Calculated properties

Calculations on the (1 1 0) monoclinic Ti<sub>2</sub>TaNb<sub>8</sub> surface [C2/m] (film thickness 8.6 Å) with DFT-HSE06 yield a work function Φ of 3.73 eV.

With DFT-PBEsol, we obtain for the (0 1 0) orthorhombic Fe<sub>4</sub>Ni<sub>5</sub> surface [Immm] (film thickness 8.8 Å) (remark: doubtful: a label or description may not fit the structure that was computed) a work function Φ of 4.32 eV.

With HSEsol, we obtain for a (001) film of CaMgF4 (about 8 Å thick (on the ordered crystal's own axes), with Cl for the outermost F) a calculated energy band gap of 6.50 eV.

With PBEsol+SOC, we obtain for an iron-for-aluminum substitution (Fe<sub>Al</sub>) (site 2 of 2) in trigonal V<sub>8</sub>Al<sub>4</sub>CN<sub>3</sub> [P-3m1] (25% Fe substitution) a N(E) within ~0.4 eV of E<sub>F</sub> of 0.711 states/eV per atom, a net spin magnetic moment per cell of 1.124 Bohr magnetons, a max. atomic spin moment m<sub>s</sub> of 1.694 Bohr magnetons and a largest single-atom μ<sub>orb</sub> (magnitude) of 0.071 Bohr magnetons.